Computed values

DFT-PBEsol predicts that neutral antisite Te on the Mn sublattice in MnZnTe<sub>2</sub> [R3m, No. 160] (28-atom simulation cell, with respect to the elemental phases) (remark: not the ground state) has an E<sub>f</sub> of 0.4 eV.
DFT-PBE gives a neutral N self-interstitial in ordered Hf<sub>0.5</sub>Zr<sub>0.5</sub>N [P-3m1, No. 164] (32-atom simulation cell, with respect to the elemental phases) (remark: doubtful: it includes the strain energy of another functional's geometry) an E<sub>f</sub> of 3.6 eV.
DFT-PBEsol gives a neutral vacant S site in ordered ZnS<sub>0.5</sub>Se<sub>0.5</sub> [P-4m2, No. 115] (32-atom simulation cell, with respect to the elemental phases) an E<sub>f</sub> of 3.7 eV.
PBE+D3(BJ) gives a neutral vacant B site (site 2 of 3) in AlBN<sub>2</sub> [Cm, No. 8] (36-atom simulation cell, with respect to the elemental phases) (remark: doubtful) an E<sub>f</sub> of 7.6 eV.
DFT-PBEsol gives a neutral vacant Si site (site 3 of 3) in ordered Ge<sub>1.5</sub>Si<sub>1.5</sub>N<sub>4</sub> [Pm, No. 6] (28-atom simulation cell, with respect to the elemental phases) an E<sub>f</sub> of 11.5 eV.
DFT-PBEsol gives a neutral Al-on-Ga antisite (site 1 of 2) in GaAl2N3 [Cm] (36-atom cell, from the pure elements) (remark: doubtful: it includes the strain energy of another functional's geometry) an E<sub>f</sub> of -1.9 eV.
DFT-PBEsol gives a neutral vacant Ni site (next to 4 Fe and 8 Ni) in FeNi<sub>6</sub>Sb [P4/mmm, No. 123] (32-atom simulation cell, with respect to the elemental phases) an E<sub>f</sub> of 2.0 eV.
DFT (LDA) gives a neutral vacant O site in Cu<sub>2</sub>SO<sub>4</sub> [Fddd, No. 70] (28-atom simulation cell, with respect to the elemental phases) (remark: doubtful: it includes the strain energy of another functional's geometry) an E<sub>f</sub> of 3.0 eV.
PBE+D3(BJ) predicts that neutral antisite Hf on the Sn sublattice in HfSn<sub>2</sub>Se<sub>6</sub> [C2/m, No. 12] (27-atom simulation cell, with respect to the elemental phases) has an E<sub>f</sub> of -2.8 eV.
DFT (LDA) gives a neutral In vacancy in orthorhombic InS [Pnnm] (32-atom cell, In-rich) (remark: doubtful: it includes the strain energy of another functional's geometry) an E<sub>f</sub> of 3.4 eV.
DFT-PBEsol predicts that a neutral Sn-on-Ag antisite (site 5 of 8) in Ag12Sn3Sb [Pmm2] (32-atom cell, from the pure elements) has an E<sub>f</sub> of 0.6 eV.
DFT-PBE gives a neutral Nb vacancy in Ta2NbC3 [P-3m1] (24-atom cell, from the pure elements) (remark: doubtful: it includes the strain energy of another functional's geometry) an E<sub>f</sub> of 4.3 eV.
PET-OMat-S (machine-learned potential) gives a neutral vacant Cr site (site 3 of 3) in Cr<sub>2</sub>S<sub>3</sub> [R-3, No. 148] (supercell of 30 atoms, under chromium-rich conditions) an E<sub>f</sub> of 2.7 eV.
DFT-r2SCAN predicts that a neutral C self-interstitial in YCBr [C2/m, No. 12] (24-atom simulation cell, with respect to the elemental phases) (remark: doubtful: it includes the strain energy of another functional's geometry) has an E<sub>f</sub> of 2.0 eV.
revPBE predicts that a neutral Al vacancy in Ga2AlSb3 [P3m1] (24-atom cell, from the pure elements) (remark: doubtful: it includes the strain energy of another functional's geometry) has an E<sub>f</sub> of 1.9 eV.
BLYP predicts that a neutral Sc vacancy (site 1 of 2) in YSc2InN4 [R3m] (32-atom cell, from the pure elements) (remark: doubtful: it includes the strain energy of another functional's geometry) has an E<sub>f</sub> of 9.1 eV.
DFT-r2SCAN predicts that a neutral vacant C site (3-fold site) in WSiC<sub>2</sub> [R3m, No. 160] (28-atom simulation cell, with respect to the elemental phases) has an E<sub>f</sub> of 1.2 eV.
PBE+D3(BJ) predicts that a neutral vacant Al site (next to 1 C and 3 N) in Al<sub>6</sub>C<sub>3</sub>N<sub>2</sub> [R-3m, No. 166] (33-atom simulation cell, with respect to the elemental phases) (remark: doubtful: it includes the strain energy of another functional's geometry) has an E<sub>f</sub> of 5.7 eV.
DFT-PBEsol predicts that a neutral vacant Th site in ThCu<sub>2</sub>H<sub>2</sub> [P6/mmm, No. 191] (30-atom simulation cell, with respect to the elemental phases) has an E<sub>f</sub> of 4.6 eV.
PET-OMat-S (machine-learned potential) predicts that a neutral As-on-P antisite in CaFe2PAs [I4mm] (25-atom cell, from the pure elements) has an E<sub>f</sub> of 0.9 eV.
DFT-PBE predicts that a neutral vacant Rh site in RhF<sub>3</sub> [R-3c, No. 167] (supercell of 32 atoms, under rhodium-rich conditions) has an E<sub>f</sub> of 3.4 eV.
DFT-PBEsol gives a neutral Sb vacancy (next to 3 Al and 1 B) in AlBSb2 [R3m] (28-atom cell, from the pure elements) an E<sub>f</sub> of 0.9 eV.
DFT-r2SCAN predicts that a neutral vacant Ga site (site 2 of 3) in ordered Al<sub>0.25</sub>Ga<sub>0.75</sub>N [P3m1, No. 156] (32-atom simulation cell, with respect to the elemental phases) has an E<sub>f</sub> of 7.2 eV.
DFT-PBEsol predicts that a neutral vacant Al site (site 1 of 2) in hexagonal tungsten bronze-type AlF<sub>3</sub> (supercell of 24 atoms, under fluorine-rich conditions) has an E<sub>f</sub> of 3.7 eV.
DFT-PBEsol gives a neutral F interstitial in KAlF4 [P4/mbm] (24-atom cell, from the pure elements) an E<sub>f</sub> of 1.1 eV.
DFT-r2SCAN gives a neutral vacant Zr site in ZrNbO<sub>4</sub> [P-4m2, No. 115] (24-atom simulation cell, with respect to the elemental phases) an E<sub>f</sub> of 4.9 eV.
DFT-PBEsol predicts that a neutral Mg self-interstitial in fcc Mg (27-atom simulation cell, with respect to the elemental phases) has an E<sub>f</sub> of 2.4 eV.
DFT-PBEsol gives a neutral vacant Si site (site 5 of 7) in Si<sub>7</sub>C [C2/m, No. 12] (supercell of 32 atoms, under silicon-rich conditions) an E<sub>f</sub> of 2.1 eV.
PBEsol+D3(BJ) gives a neutral vacant Cd site in CdTe [P3m1, No. 156] (supercell of 36 atoms, under cadmium-rich conditions) (remark: doubtful: it includes the strain energy of another functional's geometry) an E<sub>f</sub> of 2.4 eV.
PBE+D3(BJ) predicts that neutral antisite S on the W sublattice in WTaS<sub>2</sub>Se<sub>2</sub> [P-6m2, No. 187] (24-atom simulation cell, with respect to the elemental phases) has an E<sub>f</sub> of 4.8 eV.
DFT-PBEsol predicts that a neutral Sb-on-Pt antisite in MnPtSb [F-43m] (24-atom cell, from the pure elements) has an E<sub>f</sub> of 3.9 eV.
DFT-PBEsol predicts that a neutral vacant Sb site in AlSb [Cmc2<sub>1</sub>, No. 36] (in-plane strain: +0.5% biaxial, plane: (11-20), cell size: 32 atoms, μ_Al at the Al-rich limit) has an E<sub>f</sub> of 3.2 eV.